Simulation summary

| Formula | Symmetry | System | Theory | Remark | Work function [eV] | experimental value |
|---|---|---|---|---|---|---|
| rock-salt ZrN | Fm-3m | (001) surface, 20.5 Å film | r²SCAN+rVV10 | - | 2.19 | ZrN (Fm-3m): work function 3.9 eV |
| silver subfluoride (Ag₂F) | - | (112̄0) surface plane, d_slab = 4.4 Å | DFT-r2SCAN | - | 4.27 | - |
| cubic boron arsenide | F4̄3m, cubic | (110) surface plane, d_slab = 5.1 Å | DFT-PBE | - | 5.47 | - |
| Na₂LiTe₃ | Cmcm, orthorhombic | (100) surface plane, d_slab = 7.0 Å | DFT-PBE | - | 3.53 | - |
| SnMoS₄ | Cm, monoclinic | sheet, 1-layer slab | DFT (LDA) | - | 6.05 | - |
| Ru2CoPtAl4 | P4/mmm | (110) surface, 4.2 Å film | DFT-r2SCAN | - | 4.80 | - |
| VSn₂S₂Se₄ | C2/m, monoclinic | sheet, 2L | DFT-PBEsol | doubtful: the cells may differ in a second way, such as a distortion that only some of them made, so their differences needn't come from the stated change | 5.65 | - |
| NiFe | P2/m, monoclinic | (001) surface plane, d_slab = 14.4 Å | DFT-PBE | - | 4.85 | - |
| Cu₂TeSe | P6̄m2, hexagonal | (112̄0) surface plane, d_slab = 6.1 Å | DFT-PBE | - | 5.18 | - |
| tungsten disulfide | - | Br on the S site in a sheet, substitution level 1/24 | RPBE | doubtful | 3.88 | - |
| TiSTe | - | sheet, +3% in-plane biaxial strain | HSE03 | doubtful: this k-mesh is coarse for a metal | 4.84 | - |
| Pt₄S₄TeSe₃ | - | Ga on the Pt site (next to 3 S and 3 Se) in a sheet, 8.33% Ga-doped | DFT-PBEsol | doubtful | 6.16 | - |